Computed values

Compound & Symmetry & System & Method & Result \\
\hline
AgZn2InTe4 & I-4 & carriers: electrons & DFT-HSE06 & electron mass in HSE06, in the lightest direction 0.11 mₑ; electron mass in HSE06, in the heaviest direction 0.11 mₑ; assured density-of-states mass of the electrons in HSE06 0.10 mₑ; complexity factor of the electrons in HSE06 0.9; assured complexity factor of the electrons in HSE06 0.9; least vertical distance from the electrons' band to the next, near its edge, in HSE06 1.47 eV \\
aluminum nitride & F$\bar{4}$3m, #216 & carriers: electrons & DFT-HSE06 & electron mass in HSE06, in the lightest direction 0.37 mₑ; electron mass in HSE06, in the heaviest direction 0.37 mₑ; assured density-of-states mass of the electrons in HSE06 0.77 mₑ; complexity factor of the electrons in HSE06 3; assured complexity factor of the electrons in HSE06 3 \\
β-germanium disulfide & P2$_1$/c, #14 & carriers: electrons & DFT-HSE06 & electron mass in HSE06, in the lightest direction 0.31 mₑ; electron mass in HSE06, in the heaviest direction 9.72 mₑ; assured density-of-states mass of the electrons in HSE06 1.57 mₑ; complexity factor of the electrons in HSE06 2.8; assured complexity factor of the electrons in HSE06 2.8; least vertical distance from the electrons' band to the next, near its edge, in HSE06 0.02 eV \\
La2TiO5 & Pnma & carriers: electrons & DFT-HSE06 & electron mass in HSE06, in the lightest direction 1.47 mₑ; assured density-of-states mass of the electrons in HSE06 4.03 mₑ; complexity factor of the electrons in HSE06 2.1; assured complexity factor of the electrons in HSE06 2.1; least vertical distance from the electrons' band to the next, near its edge, in HSE06 0.00 eV; least vertical distance from the electrons' band to the next, near its edge, in HSE06, up to 5 eV 0.00 eV \\